Task: estimate the r²SCAN result for Al2B6N5P3 (space group No. 156).
Answer: mh* (harmonic average over directions) 0.361 m_0 and median ħω of optical transitions 7.724 eV

Q: What does PBEsol give for stannite Cu2CoSnSe4?
A: The E_f is -0.19 eV atom⁻¹.

Q: What does vdW-DF2 give for LaCr2SiGeC (space group No. 99)?
A: The electronic density of states near the Fermi level (within about 0.2 eV) is 0.618 states/eV per atom, the spin polarisation near the Fermi level is -1.56 % and the maximum spin magnetic moment on a single atom is 0.749 Bohr magnetons.

Task: estimate the vdW-DF-cx result for Sc2IrCrO8 (space group No. 65).
Answer: magnetization M 0.22 μB per atom

Q: What does SCAN+rVV10 give for Sn2STe (space group Amm2)?
A: The calculated minimum direct band gap is 0.400 eV.

Q: What does r²SCAN give for V6Zn2N (space group P4/mmm) (on the lattice of Ni6Zn2N)?
A: The mean nearest-neighbour (NN) spacing is 2.154 Å and the mean first-shell distance ⟨R⟩ for the V site is 2.397 Å.

Task: estimate the rVV10 result for C6Cl4Se6Ru2 (space group No. 12) (under 2 GPa).
Answer: calculated minimum direct band gap 1.105 eV

Q: What does LDA give for Ta2CoAl3 (space group No. 194)?
A: The electronic density of states near the Fermi level (within about 0.4 eV) is 0.696 states/eV per atom.